At the r²SCAN+rVV10 level, a CuSbP₂Se₆ monolayer with the CuInP₂S₆ prototype structure (uniform polarization reversal at fixed lattice, starting with the dipole pointing up, s is the path length over all atoms) (remark: not checked against measurements) shows an energy with respect to the initial configuration at s = 0.28 Å of 18.4 meV per 10-atom cell, an energy with respect to the initial configuration at s = 0.63 Å of 52.0 meV per 10-atom cell, an energy with respect to the initial configuration at s = 1.06 Å of 57.8 meV per 10-atom cell, an energy with respect to the initial configuration at s = 1.36 Å of 65.5 meV per 10-atom cell, an energy with respect to the initial configuration at s = 1.83 Å of 39.5 meV per 10-atom cell and an energy with respect to the initial configuration at s = 2.21 Å of 8.3 meV per 10-atom cell.